First-principles data

WC run on Rb2V2Br5Cl [Amm2] (remark: not the ground state; doubtful: it includes the strain energy of another functional's geometry) finished: excess enthalpy over a mechanical mixture of P63/mmc RbVBr3 and P63/mmc RbVCl3 = 4.510 meV per atom